Calculated properties

HSE run on AuGePSe [#160] finished: density of states within about 0.2 eV of the Fermi energy = 0.070 states/eV per atom
GGA-PBEsol run on GaSnSb [#164], +3% uniaxial strain along [1-100] finished: calculated band gap = 0.0 eV
vdW-DF2 run on AgSnSb [#216], +2.25% uniaxial strain along [001] (remark: without LO-TO splitting) finished: highest-frequency Γ mode without LO–TO splitting = 83 cm^-1
rVV10 run on HgCN2 [P21/c] finished: lowest zone-centre optic mode frequency (negative when imaginary) = 31.64 cm^-1
GGA-PBEsol run on RbCdF2Br [#99] finished: highest phonon frequency at q = 0 for the cell used in the calculation = 404.7 cm^-1
r2SCAN+D3(BJ)-ATM run on FrTl2NbS4 [#121], +1.6% uniaxial strain along [110] finished: direction-averaged optical dielectric constant = 5.038, zero-frequency electronic refractive index (directional average) = 2.245
r²SCAN run on MoZn8 [I4/mmm], on the lattice of MoPd8 finished: lowest zone-centre optic mode frequency (negative when imaginary) = 69.63 cm^-1
HSE run on CsRb3H4Se4 [#1] finished: V/N = 31 Å^3/atom
r²SCAN run on GaZn2SbSO5 [#1] (remark: doubtful) finished: εs = 17
PET-OMAD-S (machine-learned potential) run on Al4PAs3 [#38] finished: arithmetic mean of the Voigt and Reuss shear moduli = 37.17 GPa, modulus of elasticity (Hill average) = 94.91 GPa, Poisson's ratio (Voigt–Reuss–Hill average) = 0.277, Vickers hardness HV from an empirical formula = 5.613 GPa, isotropic aggregate VP = 5.957 km/s, polycrystalline shear wave velocity = 3.310 km/s
PBE0-1/3 run on MgBe2P2 [#164] finished: calculated smallest direct gap = 4.729 eV
GGA-PBEsol run on CdZn4S5 [#160], +3.6% shear strain between [0001] and [11-20] finished: lowest zone-centre optic mode frequency (negative when imaginary) = 38.15 cm^-1
GGA-PBEsol run on SrLaAg2Ga2 [P-3m1] finished: formation energy per atom = -0.4 eV per atom
r²SCAN run on FeCoNi4 [#25] finished: V/N = 11 Å^3/atom
GGA-PBEsol run on CuV2O4 [Fd-3m] (remark: not the ground state) finished: formation energy per atom = -1.9 eV per atom
PET-OMat-S (machine-learned potential) run on TaIr2Ga [#139] finished: c44 = 77.27 GPa, Poisson's ratio (Voigt–Reuss–Hill average) = 0.364, isotropic aggregate VP = 4.490 km/s, polycrystalline shear wave velocity = 2.078 km/s, Debye temperature from elastic wave velocities = 280.5 K